Computed values

Task: estimate the HSE06 result for MgHg2Te3 (magnesium mercury telluride) (space group Imm2).
Answer: calculated band gap 0.9 eV

Q: What does PBEsol+D3(BJ) give for ordered In0.8Al0.2Sb (space group I-4m2)?
A: The volume is 33 Å³/atom.